DFT results

formula, space group, theory, volume [Å^3/atom]
ZnF3, Pm-3m, r²SCAN, 13.7
Al₂Mg₂Te₅, "P3̄m1, No. 164", r2SCAN+rVV10, 29.9